With transition-state theory on rev-vdW-DF2//r2SCAN+rVV10 (no better than guessing on published processes), we obtain for the initial uptake of tricarbonyl(trimethylenemethane)ruthenium after the inhibitor trimethoxy(propyl)silane (100 Pa; a full layer wherever it stays) on bare Ru(0001) surface relative to amorphous TiO2 with 4.1 OH nm⁻² (precursor at 10 Pa) (remark: this method missed its lab check on sticking probabilities; first steps on ideal surfaces, not a film's selectivity; one patch of a glass that a learned potential made; this approach missed its lab check on selectivity; uptake on Ru(0001) may be too high; uptake on TiO2 may be too high) a log10 of the uptake rate ratio of Ru(0001) to TiO2 at 150 °C of 9.3 and a log10 of the uptake rate ratio of Ru(0001) to TiO2 at 250 °C of 7.4.